Simulation summary

When Ru2Cu (I4/mmm) is calculated with HSE03+SOC, the calculated band gap is 0.00 eV.

When ordered Ba0.5Sr1.5MgAs2 (Cm, no. 8) is calculated with HSE06 hybrid DFT, the calculated band gap is 1.68 eV.

We ran HSE06 hybrid DFT on ordered Cd0.5Hg0.5Se0.25S0.5Te0.25 (Pm, no. 6) (-2% uniaxial deformation along [010]) and found that its calculated band gap is 0.21 eV.

When GaAlN2 (R-3m) is calculated with HSE06 hybrid DFT, the calculated band gap is 3.75 eV.